Simulation summary

## cubic Cu1 Hf1 Rh2 in Fm-3m
r2SCAN meta-GGA results
⟨V_Bader⟩(Hf): 12.1 Å^3
⟨V_Bader⟩(Rh): 17.7 Å^3
⟨V_Bader⟩(Cu): 11.8 Å^3

## triclinic Fe2 Sn13 in P-1
r2SCAN meta-GGA results
⟨V_Bader⟩(Fe): 14.8 Å^3
⟨V_Bader⟩(Sn): 28.5 Å^3

## monoclinic Ba1 Fe1 Mo2 O8 in C2/m
r2SCAN+U results
⟨V_Bader⟩(Ba): 24.7 Å^3
⟨V_Bader⟩(Fe): 9.2 Å^3
⟨V_Bader⟩(Mo): 11.3 Å^3
⟨V_Bader⟩(O): 17.7 Å^3

## triclinic F6 V1 Zn1 in P-1
r2SCAN+U results
⟨V_Bader⟩(Zn): 8.4 Å^3
⟨V_Bader⟩(V): 6.5 Å^3
⟨V_Bader⟩(F): 13.9 Å^3

## orthorhombic Cs2 Pt1 Se2 in Immm
r2SCAN+rVV10 results
⟨V_Bader⟩(Cs): 35.4 Å^3
⟨V_Bader⟩(Pt): 25.3 Å^3
⟨V_Bader⟩(Se): 30.7 Å^3

## tetragonal Ag2 F8 Lu1 Na1 in I422
r2SCAN meta-GGA results
⟨V_Bader⟩(Na): 8.1 Å^3
⟨V_Bader⟩(Ag): 15.5 Å^3
⟨V_Bader⟩(Lu): 11.3 Å^3
⟨V_Bader⟩(F): 13.5 Å^3

## triclinic H1 Li1 Mn1 O7 P2 in P-1
r2SCAN+U results
⟨V_Bader⟩(Li): 3.9 Å^3
⟨V_Bader⟩(Mn): 10.1 Å^3
⟨V_Bader⟩(H): 1.2 Å^3
⟨V_Bader⟩(P): 2.8 Å^3
⟨V_Bader⟩(O): 15.3 Å^3

## triclinic Fe2 La1 O12 Sr3 Ta2 in P1
r2SCAN+U results
⟨V_Bader⟩(Sr): 15.8 Å^3
⟨V_Bader⟩(La): 17.8 Å^3
⟨V_Bader⟩(Fe): 8.2 Å^3
⟨V_Bader⟩(Ta): 8.8 Å^3
⟨V_Bader⟩(O): 13.0 Å^3

## triclinic C10H8CuN2O6PV in P-1
r2SCAN+rVV10 results
⟨V_Bader⟩(O): 16.6 Å^3

## CaPt6B4 in P-3m1
r2SCAN meta-GGA results
⟨V_Bader⟩(Ca): 15.3 Å^3
⟨V_Bader⟩(Pt): 21.4 Å^3
⟨V_Bader⟩(B): 6.6 Å^3

## triclinic O8 Rb2 Si3 Zn1 in P1
r2SCAN meta-GGA results
⟨V_Bader⟩(Rb): 26.5 Å^3
⟨V_Bader⟩(Zn): 10.9 Å^3
⟨V_Bader⟩(Si): 2.8 Å^3
⟨V_Bader⟩(O): 17.3 Å^3

## tetragonal Ga1 Sn2 Ti5 in I4/mcm
r2SCAN meta-GGA results
⟨V_Bader⟩(Ti): 13.0 Å^3
⟨V_Bader⟩(Ga): 20.9 Å^3
⟨V_Bader⟩(Sn): 28.5 Å^3